Mn1 Ta2 V1 [P2/m] ((001) plane strained biaxially by +1%) was studied in DFT-PBE, where its unit-cell parameter a equals 2.859 Å, its lattice parameter b equals 4.246 Å, its c-axis lattice parameter equals 5.168 Å, its density equals 12.59 g/cc, its mean distance to the closest neighbouring atom equals 2.640 Å and its shortest Mn nearest-neighbour distance equals 2.630 Å. Bi1 Mn2 O6 Sc1 [R3] was studied in DFT-PBEsol, where its volume per atom equals 11.4 Å³ per atom. Al2 Mg3 N4 [C2/c] ((010) plane strained biaxially by -2.25%) was studied in DFT-PBEsol, where its strain energy per atom equals 5.221 meV atom⁻¹ and its average in-plane stress (tensile positive) equals -3.341 GPa. Within DFT-PBEsol, VB2 [P63/mmc] is found to have an E_f of -0.67 eV/atom. As measured, VB2 (P6/mmm) has a formation enthalpy of -48.7 kcal/mol (298 K). Lu1 O3 Y1 [P3m1] (+3.6% biaxial strain in (0001), no Poisson relaxation) was studied in DFT-PBE, where its strain energy per atom equals 37.60 meV atom⁻¹ and its average in-plane stress (tensile positive) equals 11.87 GPa. Within DFT (LDA), MnFePtNi [Pmmm] (+2.4% uniaxial strain along [100]) is found to have a magnetic moment of 1.58 Bohr magnetons per atom. Within DFT (LDA), Hf1 Se6 Sn1 Zr1 [P3m1] ((0001) plane strained biaxially by +2%) (remark: doubtful: the gap is so narrow that the bands may be crossed or inverted) is found to have a calculated Eg of 0.10 eV. Within DFT-PBEsol, hexagonal close-packed Ru (pressurized to 5 GPa) is found to have a unit-cell parameter a of 2.679 Å, a c-axis lattice parameter of 4.225 Å, a density of 12.78 g/cc, a mean distance to the closest neighbouring atom of 2.618 Å, a shortest Ru nearest-neighbour distance of 2.618 Å and a longest Ru–X distance (X = first-shell neighbor) of 2.679 Å. Experiment gives Ru (hcp, P63/mmc) at ambient pressure a = 2.71, c = 4.28 Å (298 K). Experiment gives Ru (hexagonal, P63/mmc) at ambient pressure a density of 12.3 g/cm³ (298 K).